We ran r2SCAN+U on YMnTeO6 in C2/c and found that its total magnetic moment per atom is 0.00 Bohr magnetons per atom.
We ran r2SCAN+rVV10 on CdC5N4H5Cl3 in P2_1/c, #14 and found that its total magnetic moment per atom is 0.00 Bohr magnetons per atom.